{"compound": "amorphous gallium zinc oxide with an atomic Ga:Zn ratio of 1:2", "system": "H atom (of a hydroxyl; nearest O at 0.973 and 2.34 Å; its O has Zn at 2.06 Å (which has 4 O), Zn at 2.21 Å (4 O), Zn at 2.30 Å (5 O)) at interstitial H (charge +1; as a hydroxyl; nearest metals Zn at 2.5 Å, Zn at 2.5 Å, Zn at 2.7 Å, Zn at 2.9 Å and Zn at 3.2 Å)", "method": "r2SCAN", "remark": "such values missed their lab check, which had only other elements; a learned potential made the glass; includes a lasting rearrangement of the glass", "C_Q(²H) [MHz]": 0.283, "electric field gradient asymmetry parameter": 0.03}
{"compound": "amorphous indium gallium oxide with an atomic In:Ga ratio of 1:2", "system": "H atom (neighbours Ga at 1.68 Å (which has 4 O), Ga at 1.80 Å (4 O); nearest O at 2.34 and 2.43 Å) at an O vacancy holding one H (charge -1; as H on metal; the missing O was bonded to 4 Ga; nearest metals Ga at 1.7 Å, Ga at 2.0 Å, Ga at 2.2 Å, Ga at 2.2 Å and Ga at 3.3 Å)", "method": "r2SCAN", "remark": "such values missed their lab check, which had only other elements; a learned potential made the glass; it may ionize in a larger cell; metals trap two of the electrons, and in HSE06 such forms are almost never as stable as charge +1", "C_Q(²H) [MHz]": -0.044, "electric field gradient asymmetry parameter": 0.84}
{"compound": "amorphous Ga-Zn oxide (Ga:Zn = 1:1)", "system": "H atom (neighbours Zn at 1.58 Å (which has 3 O); nearest O at 2.48 and 2.55 Å) at interstitial H (charge -1; as H on metal; nearest metals Zn at 1.6 Å, Ga at 2.2 Å, Ga at 2.4 Å, Ga at 2.9 Å and Ga at 3.0 Å)", "method": "LAK on r²SCAN geometries", "remark": "such values missed their lab check, which had only other elements; a learned potential made the glass; usually not the lowest form at this charge", "C_Q(²H) [MHz]": 0.068, "electric field gradient asymmetry parameter": 0.25}
{"compound": "InGaZnO₄ in the amorphous phase", "system": "H atom (of a hydroxyl; nearest O at 0.969 and 2.18 Å; its O has Ga at 1.95 Å (which has 4 O), In at 2.24 Å (6 O), In at 2.57 Å (5 O)) at interstitial H (charge +1; as a hydroxyl; nearest metals Ga at 2.5 Å, In at 2.6 Å, In at 2.8 Å, Zn at 2.8 Å and Ga at 2.8 Å)", "method": "LAK on r²SCAN geometries", "remark": "such values missed their lab check, which had only other elements; a learned potential made the glass", "C_Q(²H) [MHz]": 0.289, "electric field gradient asymmetry parameter": 0.03}
{"compound": "a-In–Ga–Zn–O with cation ratio In:Ga:Zn = 1:1:4", "system": "H atom (neighbours In at 1.80 Å (which has 4 O), Zn at 1.95 Å (4 O); nearest O at 2.60 and 2.67 Å) at an O vacancy holding one H (charge +1; as H on metal; the missing O was bonded to 1 In, 1 Ga and 1 Zn; nearest metals In at 1.8 Å, Zn at 2.5 Å, Ga at 2.6 Å, In at 3.2 Å and Zn at 3.4 Å)", "method": "LAK on r²SCAN geometries", "remark": "such values missed their lab check, which had only other elements; a learned potential made the glass", "C_Q(²H) [MHz]": 0.050, "electric field gradient asymmetry parameter": 0.30}
{"compound": "a-In–Ga–Zn–O with cation ratio In:Ga:Zn = 3:2:1", "system": "H atom (neighbours In at 1.86 Å (which has 6 O), In at 1.92 Å (5 O); nearest O at 2.36 and 2.43 Å) at interstitial H (charge -1; as H on metal; nearest metals In at 1.9 Å, In at 1.9 Å, Zn at 2.7 Å, In at 3.2 Å and In at 3.3 Å)", "method": "r2SCAN", "remark": "such values missed their lab check, which had only other elements; a learned potential made the glass; usually not the lowest form at this charge", "C_Q(²H) [MHz]": 0.040, "electric field gradient asymmetry parameter": 0.83}
{"compound": "a-In–Ga–Zn–O with cation ratio In:Ga:Zn = 2:2:1", "system": "H atom (of a hydroxyl; nearest O at 0.989 and 1.82 Å; its O has Zn at 2.01 Å (which has 4 O), In at 2.25 Å (5 O), In at 2.27 Å (6 O)) at interstitial H (charge -1; as a hydroxyl; nearest metals Zn at 2.6 Å, In at 2.7 Å, In at 2.8 Å, In at 3.0 Å and Ga at 3.2 Å)", "method": "HSE06 on r²SCAN geometries", "remark": "such values missed their lab check, which had only other elements; a learned potential made the glass; metals trap two of the electrons, and in HSE06 such forms are almost never as stable as charge +1; includes a lasting rearrangement of the glass", "C_Q(²H) [MHz]": 0.226, "electric field gradient asymmetry parameter": 0.02}
{"compound": "amorphous In-Zn oxide (In:Zn = 1:2)", "system": "H atom (neighbours Zn at 1.75 Å (which has 3 O), Zn at 2.06 Å (4 O), In at 2.13 Å (5 O); nearest O at 2.77 and 2.78 Å) at an O vacancy holding one H (charge +1; as H on metal; the missing O was bonded to 2 In and 2 Zn; nearest metals Zn at 2.0 Å, Zn at 2.1 Å, In at 2.1 Å, In at 2.4 Å and Zn at 3.4 Å)", "method": "r2SCAN", "remark": "such values missed their lab check, which had only other elements; a learned potential made the glass; the sign means little, as η is near 1", "C_Q(²H) [MHz]": -0.028, "electric field gradient asymmetry parameter": 0.92}
{"compound": "amorphous indium zinc oxide with an atomic In:Zn ratio of 2:1", "system": "H atom (neighbours In at 1.92 Å (which has 4 O), In at 2.02 Å (4 O); nearest O at 2.67 and 2.75 Å) at an O vacancy holding one H (charge -1; as H on metal; the missing O was bonded to 3 In; nearest metals In at 2.0 Å, In at 2.0 Å, In at 2.2 Å, In at 3.3 Å and In at 3.8 Å)", "method": "LAK on r²SCAN geometries", "remark": "such values missed their lab check, which had only other elements; a learned potential made the glass; the structure isn't a minimum in HSE06; it may ionize in a larger cell; metals trap two of the electrons, and in HSE06 such forms are almost never as stable as charge +1; includes a lasting rearrangement of the glass", "C_Q(²H) [MHz]": 0.059, "electric field gradient asymmetry parameter": 0.11}
{"compound": "a-In–Ga–Zn–O with cation ratio In:Ga:Zn = 3:1:2", "system": "H atom (of a hydroxyl; nearest O at 0.971 and 2.10 Å; its O has Zn at 2.00 Å (which has 4 O), In at 2.21 Å (5 O), In at 2.27 Å (6 O)) at interstitial H (charge +1; as a hydroxyl; nearest metals Zn at 2.2 Å, Ga at 2.5 Å, In at 2.6 Å, In at 2.9 Å and In at 2.9 Å)", "method": "HSE06 on r²SCAN geometries", "remark": "such values missed their lab check, which had only other elements; a learned potential made the glass", "C_Q(²H) [MHz]": 0.280, "electric field gradient asymmetry parameter": 0.03}
{"compound": "amorphous indium zinc oxide with an atomic In:Zn ratio of 1:5", "system": "H atom (of a hydroxyl; nearest O at 1.022 and 1.54 Å; its O has Zn at 2.00 Å (which has 5 O), Zn at 2.00 Å (4 O), Zn at 2.02 Å (4 O)) at interstitial H (charge +1; as a hydroxyl; nearest metals Zn at 2.4 Å, Zn at 2.4 Å, Zn at 2.4 Å, Zn at 2.5 Å and Zn at 2.5 Å)", "method": "LAK on r²SCAN geometries", "remark": "such values missed their lab check, which had only other elements; a learned potential made the glass", "C_Q(²H) [MHz]": 0.138, "electric field gradient asymmetry parameter": 0.04}
{"compound": "a-In–Ga–Zn–O with cation ratio In:Ga:Zn = 2:3:1", "system": "H atom (neighbours Ga at 1.61 Å (which has 4 O), Zn at 1.74 Å (3 O); nearest O at 2.45 and 2.54 Å) at interstitial H (charge -1; as H on metal; nearest metals Ga at 1.6 Å, Zn at 1.7 Å, Ga at 2.5 Å, Ga at 3.0 Å and In at 3.0 Å)", "method": "LAK on r²SCAN geometries", "remark": "such values missed their lab check, which had only other elements; a learned potential made the glass; usually not the lowest form at this charge; includes a lasting rearrangement of the glass", "C_Q(²H) [MHz]": 0.091, "electric field gradient asymmetry parameter": 0.07}
{"compound": "amorphous indium zinc oxide with an atomic In:Zn ratio of 1:1", "system": "H atom (of a hydroxyl; nearest O at 1.010 and 1.57 Å; its O has Zn at 2.13 Å (which has 4 O), In at 2.19 Å (6 O), In at 2.20 Å (6 O)) at interstitial H (charge +1; as a hydroxyl; nearest metals Zn at 2.4 Å, Zn at 2.6 Å, In at 2.6 Å, In at 2.8 Å and In at 3.0 Å)", "method": "r2SCAN", "remark": "such values missed their lab check, which had only other elements; a learned potential made the glass", "C_Q(²H) [MHz]": 0.170, "electric field gradient asymmetry parameter": 0.06}
{"compound": "amorphous indium gallium oxide with an atomic In:Ga ratio of 1:1", "system": "H atom (neighbours Ga at 1.60 Å (which has 3 O), In at 1.92 Å (5 O); nearest O at 2.37 and 2.51 Å) at interstitial H (charge -1; as H on metal; nearest metals Ga at 1.6 Å, In at 1.9 Å, Ga at 2.7 Å, In at 2.9 Å and Ga at 3.0 Å)", "method": "HSE06 on r²SCAN geometries", "remark": "such values missed their lab check, which had only other elements; a learned potential made the glass; usually not the lowest form at this charge", "C_Q(²H) [MHz]": 0.104, "electric field gradient asymmetry parameter": 0.02}
{"compound": "a-In–Ga–Zn–O with cation ratio In:Ga:Zn = 10:1:1", "system": "H atom (neighbours In at 1.84 Å (which has 4 O), In at 1.90 Å (5 O); nearest O at 2.52 and 2.56 Å) at interstitial H (charge -1; as H on metal; nearest metals In at 1.8 Å, In at 1.9 Å, Ga at 3.1 Å, Ga at 3.3 Å and In at 3.3 Å)", "method": "HSE06 on r²SCAN geometries", "remark": "such values missed their lab check, which had only other elements; a learned potential made the glass; usually not the lowest form at this charge; includes a lasting rearrangement of the glass", "C_Q(²H) [MHz]": 0.077, "electric field gradient asymmetry parameter": 0.09}
{"compound": "amorphous indium zinc oxide with an atomic In:Zn ratio of 1:3", "system": "H atom (neighbours Zn at 1.55 Å (which has 3 O), Zn at 1.74 Å (3 O); nearest O at 2.37 and 2.41 Å) at an O vacancy holding one H (charge -1; as H on metal; the missing O was bonded to 1 In and 3 Zn; nearest metals Zn at 1.5 Å, Zn at 2.0 Å, Zn at 2.1 Å, In at 2.1 Å and In at 3.5 Å)", "method": "r2SCAN", "remark": "such values missed their lab check, which had only other elements; a learned potential made the glass; it may ionize in a larger cell; metals trap two of the electrons, and in HSE06 such forms are almost never as stable as charge +1", "C_Q(²H) [MHz]": 0.066, "electric field gradient asymmetry parameter": 0.47}
{"compound": "a-In–Ga–Zn–O with cation ratio In:Ga:Zn = 1:3:2", "system": "H atom (neighbours Zn at 1.87 Å (which has 3 O), In at 1.95 Å (5 O); nearest O at 2.68 and 2.70 Å) at interstitial H (charge -1; as H on metal; nearest metals Zn at 1.9 Å, In at 1.9 Å, Ga at 2.6 Å, In at 2.8 Å and Zn at 2.8 Å)", "method": "LAK on r²SCAN geometries", "remark": "such values missed their lab check, which had only other elements; a learned potential made the glass; usually not the lowest form at this charge; includes a lasting rearrangement of the glass", "C_Q(²H) [MHz]": 0.039, "electric field gradient asymmetry parameter": 0.03}
{"compound": "amorphous indium zinc oxide with an atomic In:Zn ratio of 5:1", "system": "H atom (neighbours Zn at 1.65 Å (which has 3 O), In at 1.90 Å (4 O); nearest O at 2.49 and 2.53 Å) at interstitial H (charge -1; as H on metal; nearest metals Zn at 1.6 Å, In at 1.9 Å, In at 2.9 Å, Zn at 3.1 Å and In at 3.5 Å)", "method": "r2SCAN", "remark": "such values missed their lab check, which had only other elements; a learned potential made the glass; usually not the lowest form at this charge", "C_Q(²H) [MHz]": 0.051, "electric field gradient asymmetry parameter": 0.70}
{"compound": "a-In–Ga–Zn–O with cation ratio In:Ga:Zn = 1:1:2", "system": "H atom (of a hydroxyl; nearest O at 0.971 and 2.25 Å; its O has Ga at 1.97 Å (which has 5 O), Zn at 2.10 Å (4 O), Zn at 2.21 Å (4 O)) at interstitial H (charge +1; as a hydroxyl; nearest metals Ga at 2.3 Å, Zn at 2.4 Å, Zn at 2.5 Å, Zn at 2.6 Å and In at 3.1 Å)", "method": "LAK on r²SCAN geometries", "remark": "such values missed their lab check, which had only other elements; a learned potential made the glass", "C_Q(²H) [MHz]": 0.291, "electric field gradient asymmetry parameter": 0.04}
{"compound": "amorphous In-Ga-Zn oxide (In:Ga:Zn = 2:1:2)", "system": "H atom (of a hydroxyl; nearest O at 0.985 and 1.82 Å; its O has Zn at 2.11 Å (which has 4 O), In at 2.28 Å (5 O), In at 2.46 Å (5 O)) at an O vacancy holding two H (charge +2; as one H on metal and a hydroxyl; the missing O was bonded to 1 In, 1 Ga and 2 Zn; nearest metals Zn at 1.8 Å, Zn at 2.0 Å, Ga at 2.2 Å, In at 2.9 Å and Zn at 3.3 Å)", "method": "r2SCAN", "remark": "such values missed their lab check, which had only other elements; a learned potential made the glass", "C_Q(²H) [MHz]": 0.235, "electric field gradient asymmetry parameter": 0.04}
{"compound": "amorphous In-Ga-Zn oxide (In:Ga:Zn = 1:2:1)", "system": "H atom (neighbours In at 1.76 Å (which has 5 O), Ga at 2.06 Å (4 O); nearest O at 2.41 and 2.58 Å) at an O vacancy holding two H (charge +2; as one H on metal and a hydroxyl; the missing O was bonded to 2 In, 1 Ga and 1 Zn; nearest metals Zn at 2.0 Å, Ga at 2.1 Å, In at 2.5 Å, In at 2.9 Å and Ga at 3.2 Å)", "method": "r2SCAN", "remark": "such values missed their lab check, which had only other elements; a learned potential made the glass", "C_Q(²H) [MHz]": 0.048, "electric field gradient asymmetry parameter": 0.39}
{"compound": "amorphous Ga-Zn oxide (Ga:Zn = 2:1)", "system": "H atom (neighbours Ga at 1.56 Å (which has 3 O), Ga at 2.13 Å (4 O); nearest O at 2.38 and 2.65 Å) at interstitial H (charge -1; as H on metal; nearest metals Ga at 1.6 Å, Ga at 2.1 Å, Ga at 2.9 Å, Zn at 3.1 Å and Zn at 3.2 Å)", "method": "r2SCAN", "remark": "such values missed their lab check, which had only other elements; a learned potential made the glass; usually not the lowest form at this charge; includes a lasting rearrangement of the glass", "C_Q(²H) [MHz]": 0.087, "electric field gradient asymmetry parameter": 0.09}
{"compound": "a-In–Ga–Zn–O with cation ratio In:Ga:Zn = 5:1:6", "system": "H atom (of a hydroxyl; nearest O at 0.992 and 1.71 Å; its O has Zn at 2.07 Å (which has 4 O), Zn at 2.11 Å (4 O), In at 2.23 Å (5 O)) at interstitial H (charge -1; as a hydroxyl; nearest metals Zn at 2.1 Å, In at 2.4 Å, Zn at 2.5 Å, Zn at 2.6 Å and Zn at 2.9 Å)", "method": "r2SCAN", "remark": "such values missed their lab check, which had only other elements; a learned potential made the glass; the structure isn't a minimum in HSE06; it may ionize in a larger cell; metals trap two of the electrons, and in HSE06 such forms are almost never as stable as charge +1; includes a lasting rearrangement of the glass", "C_Q(²H) [MHz]": 0.210, "electric field gradient asymmetry parameter": 0.07}
{"compound": "a-In–Ga–Zn–O with cation ratio In:Ga:Zn = 1:4:1", "system": "H atom (neighbours Ga at 1.60 Å (which has 4 O), Ga at 1.66 Å (4 O); nearest O at 2.27 and 2.30 Å) at interstitial H (charge -1; as H on metal; nearest metals Ga at 1.6 Å, Ga at 1.7 Å, Ga at 2.9 Å, Ga at 3.1 Å and Ga at 3.2 Å)", "method": "LAK on r²SCAN geometries", "remark": "such values missed their lab check, which had only other elements; a learned potential made the glass; usually not the lowest form at this charge", "C_Q(²H) [MHz]": 0.107, "electric field gradient asymmetry parameter": 0.17}